| formula | system | method | spectral absorptance of the suspended film at a wavelength of 589 nm [%] | spectral absorptance of the suspended film at a wavelength of 193 nm [%] |
|---|---|---|---|---|
| Mo2S2SeTe | nanosheet, biaxially strained in plane by +1.6% | GW (G0W0 from r2SCAN) | 3.577 | 14.68 |